First-principles data

r2SCAN+rVV10 run on HfO2 (amorphous, bare surface), reaction Ru(PhEt)(Et-chd) → Ru(PhEt)* + Et-chd (Ru(PhEt)(Et-chd) = (1-ethyl-1,4-cyclohexadiene)(ethylbenzene)ruthenium), 1.19 nm² cell (remark: one patch of a glass that a learned potential made) finished: length of the Ru-O bond created by the reaction, measured in the product = 2.16 Å